Simulation summary

film of Ba on GaSb (110)
functional: r2SCAN with HSE06 band edges
remark: this method failed a lab check: a barrier's change between two contacts on one III–V crystal; this method failed a lab check: a barrier's change between two nitrides or other such compounds on Si or Ge
n-type Schottky barrier: 0.36 eV
p-type Schottky barrier: 0.18 eV

monolayer WS2 on Mo(110)
functional: r2SCAN+rVV10 with HSE06 band edges
remark: this method failed a lab check: a barrier's change between two contacts, against spectra
n-type Schottky barrier: 0.744 eV
p-type Schottky barrier: 1.322 eV

film of PdSn<sub>4</sub> on 4H-SiC (0001)
functional: r2SCAN with HSE06 band edges
remark: this method failed its lab check
n-type Schottky barrier: 1.54 eV
p-type Schottky barrier: 1.59 eV

Y5Si3 on AlGaN2(000-1)
functional: r2SCAN with HSE06 band edges
remark: this method failed its lab check
n-type Schottky barrier: 2.11 eV
p-type Schottky barrier: 2.08 eV

film of Sc<sub>5</sub>Sn<sub>3</sub> on InAlP<sub>2</sub> (110)
functional: r2SCAN with HSE06 band edges
remark: this method failed its lab check
n-type Schottky barrier: 0.97 eV
p-type Schottky barrier: 1.26 eV

film of NiSi on Si (111), with interfacial Pt
functional: r2SCAN with HSE06 band edges
remark: this method failed its lab check
n-type Schottky barrier: 0.65 eV
p-type Schottky barrier: 0.47 eV

film of TiSi<sub>2</sub> on Si (111), with interfacial Ga
functional: r2SCAN with HSE06 band edges
remark: this method failed its lab check
n-type Schottky barrier: 0.56 eV
p-type Schottky barrier: 0.56 eV

CoAl (110)/KCl (110)
functional: r2SCAN+rVV10 with HSE06 band edges
n-type Schottky barrier: 2.82 eV

film of Ga on AlGaAs<sub>2</sub> (001)
functional: r2SCAN with HSE06 band edges
remark: this method failed a lab check: a barrier's change between two contacts on one III–V crystal; this method failed a lab check: a barrier's change between two nitrides or other such compounds on Si or Ge
n-type Schottky barrier: 1.08 eV
p-type Schottky barrier: 0.66 eV

film of Gd<sub>5</sub>Si<sub>3</sub> on Si (001), with interfacial As
functional: r2SCAN with HSE06 band edges
remark: this method failed its lab check; 4f levels left out
n-type Schottky barrier: 0.16 eV
p-type Schottky barrier: 0.96 eV

As in place of Ge at the interface of PdGe(001) on Ge(111), 1.2×10¹⁴ per cm²
functional: DFT-r2SCAN
remark: the Fermi level reaches a band edge; an idealized interface; this method failed its lab check
electron SBH: 0.32 eV
p-type Schottky barrier height: 0.03 eV

monolayer MoSi2N4 on TaN(110)
functional: r2SCAN+rVV10 with HSE06 band edges
remark: this method failed a lab check: a barrier's change between two contacts, against spectra
n-type Schottky barrier: -0.015 eV
p-type Schottky barrier: 2.392 eV

Ni (001)/polar orthorhombic hafnia-structured HfO<sub>2</sub> (110)
functional: r2SCAN+rVV10 with HSE06 band edges
n-type Schottky barrier: 2.97 eV
experiment: Ni on HfO2: Schottky barrier for electrons = 3.4 eV (ALD film on (100) Si, internal photoemission)

film of Yb<sub>3</sub>Si<sub>5</sub> on InGaAs<sub>2</sub> (001)
functional: r2SCAN with HSE06 band edges
remark: this method failed a lab check: a barrier's change between two contacts on one III–V crystal; this method failed a lab check: a barrier's change between two nitrides or other such compounds on Si or Ge
n-type Schottky barrier: -0.10 eV
p-type Schottky barrier: 0.62 eV

film of BaGe on Si (111)
functional: r2SCAN with HSE06 band edges
n-type Schottky barrier: 0.69 eV
p-type Schottky barrier: 0.43 eV

Ir(111) on LaPO4(010) (monazite structure)
functional: r2SCAN+rVV10 with HSE06 band edges
n-type Schottky barrier: 4.34 eV

TiN (001)/Sc<sub>2</sub>O<sub>3</sub> (110)
functional: r2SCAN+rVV10 with HSE06 band edges
n-type Schottky barrier: 1.39 eV

film of RhO<sub>2</sub> on AlSb (110)
functional: r2SCAN with HSE06 band edges
remark: this method failed its lab check
n-type Schottky barrier: 1.52 eV
p-type Schottky barrier: 0.05 eV

4H-SiC/a-Dy<sub>0.8</sub>Be<sub>0.2</sub>O<sub>1.4</sub> interface
functional: r2SCAN with hybrid band edges
remark: a learned potential made the glass; this method failed a lab check: barrier for electrons; 4f levels left out
ΔE<sub>c</sub> (barrier for electrons): 0.32 eV

film of CaSi on O-terminated diamond (111)
functional: r2SCAN with HSE06 band edges
remark: this method failed its lab check
n-type Schottky barrier: 3.08 eV
p-type Schottky barrier: 2.22 eV

P-6m2 WN (0001)/Pnma SrZnO<sub>2</sub> (001)
functional: r2SCAN+rVV10 with HSE06 band edges
remark: this method failed a lab check: a barrier's change between two metals on one substrate
n-type Schottky barrier: 0.21 eV
p-type Schottky barrier: 3.64 eV

Er dopant on the interfacial Ni site of the NiSi(010)/Si(001) contact, 1.69×10¹⁴ per cm²
functional: DFT-HSE06
remark: another sort of site lies lower; a lone dopant may differ; an idealized interface; the same calculation in r2SCAN failed its lab check
electron SBH: 0.46 eV
p-type Schottky barrier height: 0.69 eV

R-3m PdCoO2(01-15) on I4/mmm Ba4As2O(001)
functional: r2SCAN+rVV10 with HSE06 band edges
remark: this method failed a lab check: a barrier's change between two metals on one substrate
n-type Schottky barrier: 1.07 eV
p-type Schottky barrier: 0.07 eV

Ag(111) contact on Si(111) with interfacial Si replaced by Ga, 1.95×10¹⁴ per cm²
functional: DFT-HSE06
remark: another sort of site lies lower; an idealized interface; the same calculation in r2SCAN failed its lab check
electron SBH: 0.87 eV
p-type Schottky barrier height: 0.28 eV